wurtzite AlN with C and O substituting for 2.08% and 2.08% of the anions, respectively, zero stress, Al₄₈CN₄₆O supercell, homogeneous polarization switching via the layered hexagonal phase / DFT (PBEsol) (remark: not checked against measurements) / switching barrier: 182.4 meV per formula unit / energy of the reversed state relative to the start, with the dopants left in place: 0.0 meV per formula unit / spontaneous polarization (half the charge switched along c): 128.6 μC/cm²
polar orthorhombic (Pca21) HfO2 with N on 3.12% of the anion sites and compensating vacancies on 1.56% of the O sites, (111) film at -2% biaxial strain, Hf32O61N2 cell, lowest unconstrained path found for polarization reversal in 32 formula units / HSE06 on r²SCAN+rVV10 geometries (remark: not checked against measurements) / switching barrier: 40.5 meV per formula unit
wurtzite AlN alloyed with Zn and Sn at 12.5% and 12.5% of the cation sites, respectively, fully relaxed, one Al₃₆Zn₆Sn₆N₄₈ SQS, uniform switching through the layered hexagonal (P6_3/mmc) structure / r²SCAN+rVV10 (remark: not checked against measurements) / switching barrier: 272.2 meV per formula unit / energy of the reversed state relative to the start, with the dopants left in place: -6.8 meV per formula unit / spontaneous polarization (half the charge switched along c): 130.3 μC/cm²
polar orthorhombic (Pca21) Hf0.5Zr0.5O2 with Mg on 6.25% of the cation sites and Nb on 12.5% of the cation sites, stress-free, one quasi-random Hf13Zr13Nb4Mg2O64 cell, uniform polarization reversal with oxygen crossing the cation planes, through Pbcm / r²SCAN+rVV10 (remark: not checked against measurements) / switching barrier: 143.8 meV per formula unit / energy of the reversed state relative to the start, with the dopants left in place: 4.8 meV per formula unit / spontaneous polarization (half the charge switched along c): 69.0 μC/cm²